crystal  space group  system  functional  result
HfSn3O8  P422  -  MS-B86bl  median of the optical transition energies 8.155 eV
rhombohedral Ni1 Pt1 Si2 Ti2  R3m  uniaxial strain ε = -1.2% along [11-20]  GGA-PBEsol  median of the optical transition energies 2.665 eV; energy difference ΔE with respect to the unstrained lattice 1.538 meV atom⁻¹; uniaxial stress (+ tensile, − compressive) -2.541 GPa
monoclinic B1 F2  P2_1/c  -  rev-vdW-DF2  median of the optical transition energies 12.73 eV
rhombohedral Br3 Ge1 H4 N1  R3  -  HSE06+BSE  median of the optical transition energies 5.316 eV
BeZn3TeS3  R3m  -  r²SCAN  median of the optical transition energies 6.337 eV
AgInTe2  P21  -  GW (G₀W₀@HSE06)  median of the optical transition energies 3.917 eV
Pb5SiO8  P-1  -  LAK  median of the optical transition energies 5.577 eV
orthorhombic Bi1 Cu2 Sc1 Se4  Amm2  -  GGA-PBEsol  median of the optical transition energies 2.569 eV